HISS predicts that S-site I (site 2 of 3) in germanium disulfide in #43 (1 in 24) (remark: doubtful) has a calculated widest gap in the density of states around E$_F$ of 1.328 eV. In the lab, undoped GeS2 (phase not stated) shows a band gap of 3.4 eV.

HSE03 predicts that neutral Ni on the Br site in FrNiBr$_3$ in #194 (30-atom cell) (remark: doubtful) has a calculated widest gap in the density of states around E$_F$ of 1.456 eV.

hybrid DFT (HSE06) predicts that YLuNb$_2$O$_8$ in #3 has a calculated widest gap in the density of states around E$_F$ of 4.969 eV and a calculated E$_{gap}$ (HOMO-LUMO) of 4.969 eV.

r2SCAN+D3(BJ) gives a neutral S-on-Se antisite in Hf3S4Se2 in P31m (27-atom cell) a calculated widest gap in the density of states around E$_F$ of 1.234 eV and a calculated E$_{gap}$ (HOMO-LUMO) of 1.234 eV.

DFT (PBEsol) predicts that a neutral O vacancy (5-fold site) in LiBa4Ta3O12 in Im-3m (40-atom cell) (remark: doubtful: the moment doesn't fit the electron count, so bands are partly filled on this k-mesh) has a calculated widest gap in the density of states around E$_F$ of 2.343 eV and a calculated E$_{gap}$ (HOMO-LUMO) of 0.000 eV.

TASK gives neutral Li in an interstitial position in RbNa$_2$H$_3$ in #71 (30-atom cell) a calculated widest gap in the density of states around E$_F$ of 4.930 eV and a calculated E$_{gap}$ (HOMO-LUMO) of 0.000 eV.

evGW0@r2SCAN gives P substituting for O (site 1 of 3) in Al2O3 in P21/c (4.17% P) (remark: doubtful) a calculated widest gap in the density of states around E$_F$ of 2.153 eV. As measured, undoped Al2O3 (phase not stated) has a band gap of 9.0 eV.

HSE06+D3(BJ) predicts that Sc$_2$BiSbTe$_6$ in #1 has a calculated widest gap in the density of states around E$_F$ of 1.207 eV and a calculated E$_{gap}$ (HOMO-LUMO) of 1.207 eV.